{"formula": "gas-phase dissociative ionization e⁻ + MoF5(NHMe) → MoF5⁺ + NHMe + 2 e⁻", "xc": "PBE0-D3(BJ)//ωB97X-D3(BJ)", "remark": "not checked against measurements", "thermochemical threshold at 0 K [eV]": 12.17}
{"formula": "gas-phase dissociative ionization e⁻ + BMeF → BF + CH3⁺ + 2 e⁻", "xc": "B2GP-PLYP-D3(BJ)//ωB97X-D3(BJ)", "remark": "not checked against measurements", "thermochemical threshold at 0 K [eV]": 11.94}
{"formula": "the gas-phase dissociative ionization e⁻ + CoClBr2 → CoClBr⁺ + Br + 2 e⁻", "xc": "r²SCAN-D4//ωB97X-D3(BJ)", "remark": "not checked against measurements", "thermochemical threshold at 0 K [eV]": 11.79}
{"formula": "ion-pair production in the gas phase (e + ScCl2(NCO) → ScCl(NCO)⁺ + Cl⁻ + e)", "xc": "r²SCAN-D4//ωB97X-D3(BJ)", "remark": "not checked against measurements", "thermochemical threshold at 0 K [eV]": 8.46}
{"formula": "gas-phase dissociative electron attachment e⁻ + InCl(OMe) → InCl + OCH3⁻", "xc": "ωB97M-V//ωB97X-D3(BJ)", "remark": "not checked against measurements", "thermochemical threshold at 0 K [eV]": -0.49}
{"formula": "gas-phase dissociative electron attachment e⁻ + AsMe3 → AsMe2 + CH3⁻", "xc": "PBE0-D3(BJ)//ωB97X-D3(BJ)", "remark": "not checked against measurements", "thermochemical threshold at 0 K [eV]": 2.76}
{"formula": "gas-phase dissociative ionization e⁻ + Ru(chd)(CO) → Ru(chd)⁺ + CO + 2 e⁻", "case": "chd: 1,3-cyclohexadiene", "xc": "ωB97M-V//ωB97X-D3(BJ)", "remark": "not checked against measurements; far from the other functionals", "thermochemical threshold at 0 K [eV]": 8.17}
{"formula": "SH⁻ + SeCl fragmentation channel in DEA to gaseous SeCl(SH)", "xc": "r²SCAN-D4//ωB97X-D3(BJ)", "remark": "not checked against measurements", "thermochemical threshold at 0 K [eV]": 0.20}
{"formula": "the gas-phase dissociative electron attachment e⁻ + GaBr3(CO) → GaBr2(CO) + Br⁻", "xc": "PBE0-D3(BJ)//ωB97X-D3(BJ)", "remark": "not checked against measurements", "thermochemical threshold at 0 K [eV]": 0.31}
{"formula": "gas-phase dissociative electron attachment e⁻ + SbMe2(SMe) → SbMe2 + SMe⁻", "xc": "r²SCAN-D4//ωB97X-D3(BJ)", "remark": "not checked against measurements", "thermochemical threshold at 0 K [eV]": 0.75}
{"formula": "ion-pair production in the gas phase (e + P2H4 → PH2PH⁺ + H⁻ + e)", "case": "parent molecule: diphosphane", "xc": "B2GP-PLYP-D3(BJ)//ωB97X-D3(BJ)", "remark": "not checked against measurements", "thermochemical threshold at 0 K [eV]": 10.61}
{"formula": "SnH(OH2)⁺ + H + 2e⁻ channel in electron ionization of gaseous SnH2(OH2)", "xc": "B2GP-PLYP-D3(BJ)//ωB97X-D3(BJ)", "remark": "not checked against measurements", "thermochemical threshold at 0 K [eV]": 8.82}
{"formula": "gas-phase dissociative ionization e⁻ + TiCl(OMe) → TiCl + OCH3⁺ (rearranged) + 2 e⁻", "xc": "CCSD(T)//ωB97X-D3(BJ)", "remark": "not checked against measurements", "thermochemical threshold at 0 K [eV]": 12.25}
{"formula": "gas-phase dissociative ionization e⁻ + MeCN → CH2CN⁺ + H + 2 e⁻", "case": "parent molecule: acetonitrile", "xc": "CCSD(T)//ωB97X-D3(BJ)", "thermochemical threshold at 0 K [eV]": 14.34}
{"formula": "the gas-phase dissociative electron attachment e⁻ + SiMe(NMe2)2 → Si(NMe2)2 + CH3⁻", "xc": "B2GP-PLYP-D3(BJ)//ωB97X-D3(BJ)", "remark": "not checked against measurements", "thermochemical threshold at 0 K [eV]": 1.76}
{"formula": "the gas-phase dissociative electron attachment e⁻ + Mo(CF3)F5 → MoF5⁻ + CF3", "xc": "PBE0-D3(BJ)//ωB97X-D3(BJ)", "remark": "not checked against measurements", "thermochemical threshold at 0 K [eV]": -2.37}